Q: What does PBEsol+DMFT at 600 K give for manganese trihydroxide (Cc) (double counting: following, kelvin: 600)?
A: The magnetic-ion contribution to the states at the poorer edge of the DMFT gap (0 if there is no gap or a wide band sets it) is 63 %.

Q: What does PBEsol+DMFT at 600 K with a fixed double counting give for Co₂BiTe (P6̄m2) (double counting: fixed, kelvin: 600)?
A: The magnetic-ion contribution to the states at the poorer edge of the DMFT gap (0 if there is no gap or a wide band sets it) is 0.0 %.